Compound & Case & Theory & Remark & Result \\
\hline
gas-phase dissociative ionization e⁻ + InMe3(OH2) → InMe2(OH2) + CH3⁺ + 2 e⁻ & - & PBE0-D3(BJ)//ωB97X-D3(BJ) & not checked against measurements & thermochemical threshold energy at 0 K 12.68 eV \\
C interstitial at the (113) twin boundary of C54-type TiSi$_{2}$ & 1 solute atom per 0.72 nm², axes chosen with a < b < c & r²SCAN & not checked against measurements & segregation energy from an interstitial site in bulk TiSi2 (negative if bound) (most stable site) -1.82 eV \\
the gas-phase dissociative electron attachment e⁻ + OsBr2 → OsBr + Br⁻ & - & PBE0-D3(BJ)//ωB97X-D3(BJ) & not checked against measurements; includes a large, rough spin-orbit shift & thermochemical threshold energy at 0 K 0.32 eV \\
wurtzite-structure Zn$_{0.67}$Mg$_{0.33}$O with 8.33% of its cation sites occupied by Ca & zero external stress, random alloy modelled by one Zn$_{28}$Mg$_{16}$Ca$_{4}$O$_{48}$ SQS, no domain walls & GGA-PBEsol & the same calculation in r2SCAN+rVV10 missed its lab check & piezoelectric constant d33 21.4 pm/V; piezoelectric constant d31 -9.3 pm/V; piezoelectric constant d15 -11.3 pm/V; piezoelectric constant d33,f of a clamped film (along c) 9.77 pm/V \\
conversion of one adsorbed N$_{2}$H$_{4}$ to 2 adsorbed NH$_{2}$ species on the ruthenium (0001) surface precovered by NH at an areal density of 9.8 per nm² & A = 1.02 nm² & harmonic transition-state theory on RPBE//rev-vdW-DF2 & the layer rearranges into a higher form than its reference, and a lower one may exist; the barrier may be too high, as the path starts above the reactants' lowest state; the reactant is unbound in this method, so this means little & log10 of the forward rate constant in s⁻¹ (200 °C) 5.3; log10 of the forward rate constant in s⁻¹ (300 °C) 6.5; log10 of the forward rate constant in s⁻¹ (400 °C) 7.4 \\
wurtzite-structure AlN with 4.17% of its cation sites occupied by Er & fully relaxed Al$_{46}$Er$_{2}$N$_{48}$ supercell, one special quasi-random structure & GGA-PBEsol & not checked against measurements & lattice constant a 3.140 Å; lattice constant c 5.009 Å \\
the gas-phase dissociative ionization e⁻ + HfEtCl → HfCl + C2H5⁺ + 2 e⁻ & - & PBE0-D3(BJ)//ωB97X-D3(BJ) & not checked against measurements; the spin-orbit correction may lower a closed shell slightly too much & thermochemical threshold energy at 0 K 11.02 eV \\
H$_{2}$O adsorbed on the β-Si$_{3}$N$_{4}$(0001) surface bearing 6.0 Cl and 6.0 NH groups per nm² & coverage 0.67 × 10¹⁴ cm⁻², molecular state & r2SCAN+rVV10 & at best metastable, as a reacted form is lower in r2SCAN+rVV10 & deformation energy of the surface 0.01 eV; deformation energy of the adsorbate 0.00 eV; interaction energy of the deformed adsorbate and surface -0.19 eV; nonlocal dispersion term of the adsorption energy -0.07 eV; zero-point energy change on adsorption 0.04 eV; highest harmonic wavenumber of the adsorbate 3890 cm-1 \\
amorphous Zr$_{2}$Al$_{2}$O$_{7}$ with one added Ru atom & lowest-energy site per supercell, averaged over supercells & HSE06 on r2SCAN geometries & not checked against measurements; a learned potential made the glass & transition level above valence band (+4/+3) 1.65 eV; transition level above valence band (+3/+2) 2.46 eV; transition level above valence band (+2/0) 3.31 eV; transition level above valence band (0/-1) 4.58 eV \\
HCl + Sn(OH)$_{3}$(OGa(OH)$_{2}$(H$_{2}$O)) → Ga(OH)$_{3}$(H$_{2}$O) + SnCl(OH)$_{3}$ (in water) & undissociated species, c = 1 mol/L, pure H2O as implicit solvent only & r2SCAN-D4/SMD//B3LYP-D4 & checked against only a few measurements & Gibbs energy of reaction at 25 °C -53.5 kJ/mol \\
P42/nmc tetragonal HfO$_{2}$, Pb on 6.25% of cation sites, compensating O vacancies on 3.12% of O sites & fully relaxed Hf$_{30}$Pb$_{2}$O$_{62}$ supercell, one special quasi-random structure & r2SCAN+rVV10 & this method missed its lab check; the tetragonal cell is distorted, and is tetragonal only on average & energy relative to the polar Pca21 phase 21.9 meV per formula unit \\
anatase TiO2 with 2 Al for Ti and 1 O vacancy in 12 formula units & one quasi-random cell, stress-free, space group P1 & GGA-PBEsol & not checked against measurements & lowest zone-center optical phonon (35-atom cell, no LO-TO splitting) 84 cm-1; highest zone-center optical phonon (35-atom cell, no LO-TO splitting) 908 cm-1 \\